compound  symmetry  theory  remark  formation enthalpy [eV atom⁻¹]
Ni2CuPb  P3m1  DFT (PBEsol)  doubtful: it includes the strain energy of another functional's geometry  0.18
MgB₁₂C₂  R3̄m  PET-OMAD-S (machine-learned potential)  -  -0.03
GeMn₄O₇  P6₃  PBE+U  -  -2.04
Sn2STe  P4/mmm  MACE-MPA-0 (machine-learned potential)  -  -0.29